First-principles data

r²SCAN predicts that a Ga atom (bonded to 4 O; 2.97 Å from the defect) at interstitial H (charge -1; as a hydroxyl; nearest metals In at 2.6 Å, In at 2.8 Å, In at 2.8 Å, In at 2.9 Å and Ga at 3.0 Å) in a-In-Ga-O (cation ratio In:Ga = 3:1) (remark: such values missed their lab check; a learned potential made the glass; the structure isn't a minimum in HSE06; it may ionize in a larger cell; metals trap two of the electrons, and in HSE06 such forms are almost never as stable as charge +1; includes a lasting rearrangement of the glass) has a nuclear quadrupole coupling constant C_Q of ⁷¹Ga of 15.0 MHz and an electric field gradient asymmetry parameter of 0.36. r²SCAN predicts that a Ga atom (bonded to 5 O at 1.90 to 1.99 Å) in amorphous Ga-Zn oxide (Ga:Zn = 2:1) (defect-free, quenched sample 1) (remark: such values missed their lab check; a learned potential made the glass) has a nuclear quadrupole coupling constant C_Q of ⁷¹Ga of -14.3 MHz and an electric field gradient asymmetry parameter of 0.88. LAK on r2SCAN geometries predicts that a Ga atom (bonded to 4 O; 3.99 Å from the defect) at an O vacancy holding one H (charge +1; as H on metal; the missing O was bonded to 3 In; nearest metals In at 2.0 Å, In at 2.2 Å, In at 2.2 Å, Ga at 3.0 Å and Zn at 3.1 Å) in a-In–Ga–Zn–O with cation ratio In:Ga:Zn = 4:2:3 (remark: such values missed their lab check; a learned potential made the glass) has a nuclear quadrupole coupling constant C_Q of ⁷¹Ga of 23.6 MHz. LAK on r2SCAN geometries gives a Ga atom (with a share of the trapped electrons; neighbours O at 1.90, 1.90 and 1.93 Å; nearest metal Ga at 2.44 Å; 1.62 Å from the defect) at an O vacancy (charge 0; the missing O was bonded to 2 Ga and 1 Zn; nearest metals Ga at 1.5 Å, Ga at 1.6 Å, Zn at 1.9 Å, Zn at 3.1 Å and Ga at 3.7 Å) in InGaZnO4 in a low-density amorphous state at 5.24 g/cm³ (remark: such values missed their lab check; a learned potential made the glass; the sign means little, as η is near 1) a nuclear quadrupole coupling constant C_Q of ⁷¹Ga of -11.3 MHz and an electric field gradient asymmetry parameter of 0.91. LAK on r2SCAN geometries gives a Ga atom (bonded to 4 O at 1.78 to 1.92 Å) in a-In-Ga-O (cation ratio In:Ga = 1:1) (defect-free, quenched sample 1) (remark: such values missed their lab check; a learned potential made the glass) a nuclear quadrupole coupling constant C_Q of ⁷¹Ga of -24.3 MHz. HSE06 on r2SCAN geometries gives a Ga atom (bonded to 5 O; 2.50 Å from the defect) at interstitial H (charge -1; as a hydroxyl; nearest metals Ga at 2.5 Å, Ga at 2.5 Å, Ga at 2.7 Å, Ga at 3.0 Å and Ga at 3.1 Å) in amorphous In-Ga oxide (In:Ga = 1:5) (remark: such values missed their lab check; a learned potential made the glass; metals trap two of the electrons, and in HSE06 such forms are almost never as stable as charge +1; includes a lasting rearrangement of the glass) a nuclear quadrupole coupling constant C_Q of ⁷¹Ga of 19.3 MHz. LAK on r2SCAN geometries gives a Ga atom (bonded to 4 O; 2.69 Å from the defect) at interstitial H (charge -1; as H on metal; nearest metals In at 1.9 Å, In at 2.0 Å, In at 2.4 Å, Ga at 2.7 Å and Ga at 3.2 Å) in a-In-Ga-O (cation ratio In:Ga = 2:1) (remark: such values missed their lab check; a learned potential made the glass; usually not the lowest form at this charge) a nuclear quadrupole coupling constant C_Q of ⁷¹Ga of 21.5 MHz. HSE06 on r2SCAN geometries predicts that a Ga atom (bonded to 4 O; 2.98 Å from the defect) at an O vacancy (charge 0; the missing O was bonded to 2 Ga and 1 Zn; nearest metals Ga at 1.6 Å, Ga at 1.8 Å, Zn at 2.5 Å, Ga at 3.0 Å and Ga at 3.3 Å) in amorphous Ga-Zn oxide (Ga:Zn = 5:1) (remark: such values missed their lab check; a learned potential made the glass; the sign means little, as η is near 1) has a nuclear quadrupole coupling constant C_Q of ⁷¹Ga of -16.0 MHz. LAK on r2SCAN geometries predicts that a Ga atom (neighbours O at 1.82, 1.82 and 1.88 Å; H at 1.64 Å; nearest metal Zn at 2.80 Å; 1.64 Å from the defect) at an O vacancy holding two H (charge 0; as two H on metals; the missing O was bonded to 2 Ga and 1 Zn; nearest metals Ga at 1.8 Å, Zn at 2.0 Å, Zn at 2.5 Å, Zn at 2.6 Å and Zn at 3.5 Å) in amorphous Ga-Zn oxide (Ga:Zn = 1:2) (remark: such values missed their lab check; a learned potential made the glass; includes a lasting rearrangement of the glass; the sign means little, as η is near 1) has a nuclear quadrupole coupling constant C_Q of ⁷¹Ga of 11.9 MHz and an electric field gradient asymmetry parameter of 0.97. r2SCAN with semicore states predicts that a Ga atom (bonded to 4 O at 1.83 to 1.91 Å) in a-In–Ga–Zn–O with cation ratio In:Ga:Zn = 1:2:1 (defect-free, quenched sample 4) (remark: such values missed their lab check; a learned potential made the glass) has a nuclear quadrupole coupling constant C_Q of ⁷¹Ga of -19.3 MHz. r²SCAN predicts that a Ga atom (bonded to 4 O; 3.02 Å from the defect) at interstitial H (charge -1; as H on metal; nearest metals Ga at 1.5 Å, Zn at 2.6 Å, Ga at 3.0 Å, Ga at 3.0 Å and Ga at 3.1 Å) in a-In–Ga–Zn–O with cation ratio In:Ga:Zn = 1:3:2 (remark: such values missed their lab check; a learned potential made the glass; usually not the lowest form at this charge) has a nuclear quadrupole coupling constant C_Q of ⁷¹Ga of 21.0 MHz and an electric field gradient asymmetry parameter of 0.56. HSE06 on r2SCAN geometries predicts that a Ga atom (bonded to 5 O; to 4 O without the defect; 2.62 Å from the defect) at interstitial H (charge +1; as a hydroxyl; nearest metals In at 2.6 Å, Ga at 2.6 Å, In at 2.6 Å, Ga at 2.6 Å and In at 2.9 Å) in a-In–Ga–Zn–O with cation ratio In:Ga:Zn = 2:1:1 (remark: such values missed their lab check; a learned potential made the glass; includes a lasting rearrangement of the glass) has a nuclear quadrupole coupling constant C_Q of ⁷¹Ga of 9.7 MHz.